| formula | symmetry | case | method | remark | result |
|---|---|---|---|---|---|
| monoclinic HfO2 | P21/c | Y on Hf's site, net spin 2 μB at charge +1 and 1 μB at charge 0 | HSE06 + one-dimensional multiphonon theory | the same atoms are lower as another defect; the host also self-traps holes; from an extrapolated curve; such values missed their lab check badly, and real capture can be far faster | hole capture cross section by direct multiphonon emission at 300 K for the defect in charge state 0 6.2e-17 cm²; hole capture cross section by direct multiphonon emission at 150 K for the defect in charge state 0 3e-18 cm²; hole capture cross section by direct multiphonon emission at 450 K for the defect in charge state 0 2.2e-16 cm²; nonradiative hole capture coefficient at 300 K, direct multiphonon emission, for a centre initially in charge state 0 4.1e-10 cm³/s; Ea of the hole-capture cross-section σp(T) around 300 K (initial charge state q = 0) 0.09 eV |
| 4H-carborundum | - | vacancy-F pair (VSi–FC), on the hexagonal site of Si and the quasi-cubic site of C, net spin 1 μB at charge +2 and 2 μB at charge +1 | HSE06 + one-dimensional multiphonon theory | may be a broken-symmetry spin state; such values missed their lab check badly, and real capture can be far faster | hole capture cross section by direct multiphonon emission at 300 K for the defect in charge state +1 5e-19 cm²; hole capture cross section by direct multiphonon emission at 150 K for the defect in charge state +1 6.6e-20 cm²; hole capture cross section by direct multiphonon emission at 450 K for the defect in charge state +1 1.6e-18 cm²; nonradiative hole capture coefficient at 300 K, direct multiphonon emission, for a centre initially in charge state +1 4.6e-12 cm³/s; Ea of the hole-capture cross-section σp(T) around 300 K (initial charge state q = +1) 0.07 eV |
| wurtzite GaN | P63mc | vacancy of Ga, net spin 3 μB at charge 0 and 2 μB at charge -1 | HSE06 + one-dimensional multiphonon theory | the spin is unsure; the carrier changes its orbital on the way; from an extrapolated curve; other routes probably dominate; such values missed their lab check badly, and real capture can be far faster | σn(T = 300 K) for direct multiphonon capture of an electron at a defect of charge 0 1.3e-22 cm²; σn(T = 150 K) for direct multiphonon capture of an electron at a defect of charge 0 1.7e-23 cm²; σn(T = 450 K) for direct multiphonon capture of an electron at a defect of charge 0 8.7e-22 cm²; direct multiphonon rate coefficient for electron capture at T = 300 K into the defect with initial charge q = 0 3.4e-15 cm³/s; thermal activation energy of σn near 300 K, electron capture at q = 0 0.11 eV; hole capture cross section by direct multiphonon emission at 300 K for the defect in charge state -1 7.1e-19 cm² |
| beta-trisilicon tetranitride | - | H-P pair (H_i–P_Si), net spin 0 μB at charge +2 and 1 μB at charge +1, in a metastable form at charge +2 | DD-r2SCAN + one-dimensional multiphonon theory with HSE06 coupling | a lower electronic state was found; it has rearranged away from the named sites; one charge is never the lowest (negative U); the pair isn't bound at some charges; one vibration describes it poorly; such values missed their lab check badly, and real capture can be far faster | hole capture cross section by direct multiphonon emission at 300 K for the defect in charge state +1 8e-21 cm² |
| diamond cubic Si | Fd-3m | S on Si's site next to interstitial Ni, net spin 1 μB at charge +1 and 0 μB at charge 0, in a metastable form at charge +1 | HSE06 + one-dimensional multiphonon theory | it has rearranged away from the named sites; from an extrapolated curve; depends on where the coupling is taken; such values missed their lab check badly, and real capture can be far faster | hole capture cross section by direct multiphonon emission at 300 K for the defect in charge state 0 5.5e-18 cm²; hole capture cross section by direct multiphonon emission at 150 K for the defect in charge state 0 4.7e-19 cm²; hole capture cross section by direct multiphonon emission at 450 K for the defect in charge state 0 2e-17 cm²; nonradiative hole capture coefficient at 300 K, direct multiphonon emission, for a centre initially in charge state 0 8.5e-11 cm³/s; Ea of the hole-capture cross-section σp(T) around 300 K (initial charge state q = 0) 0.09 eV |
| InGaZnO4 | P2/m | Cr on Ga's site, with its cations ordered, net spin 2 μB at charge +1 and 3 μB at charge 0 | DD-r2SCAN + one-dimensional multiphonon theory with HSE06 coupling | such values missed their lab check badly, and real capture can be far faster | hole capture cross section by direct multiphonon emission at 300 K for the defect in charge state 0 4.8e-17 cm² |